Within r²SCAN+rVV10, polar orthorhombic (Pca21) HfO₂ with Lu on 3.12% of the cation sites and Nb on 3.12% of the cation sites (stress-free, one quasi-random Hf30LuNbO64 cell) is found to have an ECN of Lu of 6.8, an average length of bonds to Lu of 2.225 angstrom, an ECN of Hf of 6.8, an average length of bonds to Hf of 2.131 angstrom, an ECN of Nb of 6.5 and an average length of bonds to Nb of 2.045 angstrom. dissociative electron ionisation of an isolated ZrHF₃ molecule giving neutral ZrHF₂, F⁺ and 2 outgoing electrons was studied in ωB97M-V//ωB97X-D3(BJ) (remark: not checked against measurements), where its 0 K thermochemical threshold energy equals 24.26 eV. Within ωB97M-V/SMD//B3LYP-D4, HF₂⁻-mediated Si–O bond scission in aqueous Si(OH)₃-OSn(OH)₃ (a molecular model of tin silicate) (3 further explicit waters, etchant at 1 mol/L, associative path) (remark: this method missed its lab check; includes the metal's uptake of water; the metal may hold too few waters; forms with a further bridge, which can be much lower, were left out) is found to have a relative Gibbs energy of the pre-reactive complex (25 °C, separated reactants as zero) of -47.7 kJ/mol, an activation free energy from the separated reactants to the first transition state (Si–F bond formation) at 25 °C of -4.6 kJ/mol, a ΔG for forming the first intermediate, an adduct, from the separate reactants at 25 °C of -18.2 kJ/mol, a relative Gibbs energy of the adduct INT2 (25 °C, separated reactants as zero) of -24.8 kJ/mol, a Gibbs free energy of TS3 (3 H transfers) relative to the separated reactants at 25 °C of -6.6 kJ/mol and a ΔG(INT3, adduct) vs. separated reactants at 25 °C of -39.2 kJ/mol. A surface Mo atom (bonded to 10 Mo, and to Ga of the adsorbate; level with the adsorbate-free surface's top heavy atom; one of 2 alike) beside the adsorbed product of the step GaMe3 → GaMe2* + Me* on clean (110) surface of molybdenum (coverage 0.89 per nm²) was studied in r²SCAN on r²SCAN+rVV10 geometries (remark: the product may have lower forms), where its net Bader charge of the molybdenum atom in the ground state equals -0.02 e and its Bader atomic charge q(Mo) in the core-hole final state, hole charge counted equals -0.48 e. gaseous RhH(chd) (name: (1,3-cyclohexadiene)hydridorhodium) was studied in ωB97X-D3(BJ), where its zero point energy (ZPE) equals 3.623 eV. Within DFT-r2SCAN, H interstitial in amorphous Ga-Zn-O (Ga:Zn = 2:1) (charge +1, as a hydroxyl whose O is bonded to Ga at 1.95 Å, Zn at 2.10 Å, Zn at 2.10 Å, with the next O 1.75 Å from H) (remark: a learned potential made the glass; this method's wavenumbers just missed their lab check) is found to have a ν_O-H (harmonic) of 3054 1/cm, an oxygen–hydrogen bond length of 1.000 angstrom and a q_Bader(H) of 0.63 e. One impact of a neutral 25 eV Ar atom on initially bare Cu(111), after adding 9.1 Cl per nm² (incident along the normal, aimed at a point 0.1 Å from the middle of the widest gap between the top atoms, on a line that passes 0.09 Å from Cu 0.5 Å below the top and 1.39 Å from Cu 2.5 Å below the top, slab at 0 K, depths below the host's highest atom, negative above it) was studied in r²SCAN molecular dynamics (remark: one trajectory, not a mean), where its potential energy gain after 1.2 fs equals -0.06 eV, its potential energy gain after 7.1 fs equals -0.03 eV, its potential energy gain after 13 fs equals 0.17 eV, its potential energy gain after 19 fs equals 1.17 eV, its potential energy gain after 25.5 fs equals 12.18 eV and its potential energy gain after 28.3 fs equals 16.40 eV. gaseous C2F5COF (name: pentafluoropropionyl fluoride) was studied in binary-encounter-Bethe (BEB) theory on Hartree-Fock orbitals with an ωB97M-V threshold (remark: not checked against measurements), where its electron-impact TICS at 15 eV equals 0.105 Å², its electron-impact TICS at 20 eV equals 0.605 Å², its electron-impact TICS at 30 eV equals 3.36 Å², its electron-impact TICS at 50 eV equals 7.23 Å², its electron-impact TICS at 70 eV equals 9.11 Å² and its electron-impact TICS at 100 eV equals 10.2 Å².